Simulation summary

CsCl-type TiNi | LDA+SOC | D(E) averaged from about 0.2 eV below to about 0.2 eV above E<sub>F</sub> 1.376 states/eV per atom | average v<sub>F</sub> 3.447 10⁵ m/s
dhcp Cu | DFT (PBEsol) | D(E) averaged from about 0.2 eV below to about 0.2 eV above E<sub>F</sub> 0.309 states/eV per atom | modulus of rigidity (Hill average) 57.19 GPa | Young's modulus (Voigt–Reuss–Hill average) 153.9 GPa | elastic stiffness coefficient c<sub>11</sub> 256.6 GPa | elastic stiffness coefficient c<sub>12</sub> 148.5 GPa | elastic stiffness coefficient c<sub>13</sub> 99.71 GPa [expt.: Cu (Fm-3m): shear modulus 47 GPa (298 K); Cu (phase not stated): Young's modulus 121 GPa (75 K, storage modulus, DMA reference material)]